| formula | space group | system | method | remark | surface energy [J/m²] |
|---|---|---|---|---|---|
| tetragonal Sc5GeTe4 (100) surface | I4/m | 4.6 Å film | HSE03 | doubtful: it includes the strain energy of another functional's geometry | 0.74 |
| tetragonal Co2PtNi2 (110) surface | I4/mmm | 7.3 Å film | r²SCAN | - | 2.25 |
| tetragonal Rh2AgGa2 (100) surface | P4/mbm | 7.1 Å film | r²SCAN | - | 1.78 |
| rhombohedral Mg2YCu2Ge2 (11-20) surface | R-3m | 4.2 Å film | r²SCAN | - | 0.97 |
| hexagonal Ba4Rh2AuZn (11-20) surface | P-6m2 | 11.3 Å film | DFT-LDA | doubtful: it includes the strain energy of another functional's geometry | 0.83 |
| Cs2BaI4 | C2/m | (010) surface, 10.1 Å film | r²SCAN | - | 0.20 |
| AgCu4 | P4/mmm | (110) surface, 7.6 Å film | r²SCAN | - | 1.48 |
| tetragonal Ir2PdSi2 (100) surface | P4/mbm | 14.0 Å film | r²SCAN | - | 2.20 |
| monoclinic InGaTe3 (010) surface | Cc | 19.2 Å film | PET-OMat-S+D3(BJ) (machine-learned potential) | - | 0.40 |
| monoclinic Fe4Pt2Pd2Ni (100) surface | C2/m | 10.7 Å film | EAM (force field) | - | 2.17 |
| orthorhombic TiV2WN2 (100) surface | Imm2 | 3.9 Å film | r²SCAN | - | 1.90 |
| V2Mo2C3 | C2/m | (001) surface, 5.1 Å film | mBEEF | doubtful: it includes the strain energy of another functional's geometry | 2.26 |
| TiTa | P4/nmm | (100) surface, 4.9 Å film | EAM (force field) | - | 1.89 |
| trigonal Ti2TaRu6Al3 (10-10) surface | P-3m1 | 3.7 Å film | r²SCAN | - | 2.89 |
| Ru4PdSi5 | P4/mmm | (110) surface, 4.1 Å film | PET-OMat-S (machine-learned potential) | - | 1.38 |
| LiSb3O4Cl2 | Amm2 | (110) surface, 3.7 Å film | GGA-PBEsol | - | 0.38 |
| tetragonal TiRuRhZn (110) surface | P4mm | 4.3 Å film | PET-MAD-S 1.6 (machine-learned potential) | - | 2.14 |
| tetragonal TaCo5Al4 (101) surface | P4/mmm | 8.2 Å film | MACE-MPA-0 (machine-learned potential) | - | 2.58 |
| MgTi4N5 | Immm | (001) surface, 7.5 Å film | HISS | doubtful: it includes the strain energy of another functional's geometry | 3.42 |
| CuPt-ordered GaP0.5As0.5 (11-20) surface | - | 3.9 Å film | DFT-LDA | - | 0.71 |
| tetragonal Co2Fe (101) surface | I4/mcm | 8.6 Å film | MACE-MPA-0 (machine-learned potential) | - | 1.61 |
| tetragonal SrRh2Ga2 (100) surface | P4/nmm | 8.7 Å film | MACE-MPA-0 (machine-learned potential) | - | 1.00 |
| Zr4CuAs | P4/mcc | (101) surface, 4.1 Å film | r2SCAN+SOC | doubtful: it includes the strain energy of another functional's geometry | 1.63 |
| trigonal Zr2Ni4InGa (11-20) surface | P-3m1 | 10.4 Å film | MACE-MPA-0 (machine-learned potential) | - | 1.62 |
| rhombohedral Nb7Rh6 (10-11) surface | R-3m | 4.4 Å film | HSE | doubtful: it includes the strain energy of another functional's geometry | 2.64 |
| tetragonal Ag3Sn (100) surface | I4/mmm | 8.4 Å film | PET-MAD-S 1.6 (machine-learned potential) | - | 0.82 |
| monoclinic Sc5S6 (010) surface | C2/m | 5.4 Å film | HSE | doubtful: it includes the strain energy of another functional's geometry | 1.55 |
| monoclinic YSc2Hf3N6 (010) surface | C2/m | 4.8 Å film | r²SCAN | - | 3.31 |
| orthorhombic YAsSe (010) surface | Pnma | 7.7 Å film | GGA-PBEsol | - | 0.98 |
| orthorhombic Hf2ZrN (100) surface | Pnna | 11.1 Å film | GGA-PBEsol | - | 2.66 |
| monoclinic La2Mo2C3 (010) surface | C2/m | 6.9 Å film | r²SCAN | - | 1.63 |
| rhombohedral Rb2AuCl (10-10) surface | R-3m | 6.8 Å film | HSE | - | 0.25 |